When Co2TaTe2 [Pnma] is calculated with r²SCAN+rVV10, the average Bader volume per Co atom is 12.5 Å³, the average Bader volume per Ta atom is 13.7 Å³ and the average Bader volume per Te atom is 30.1 Å³.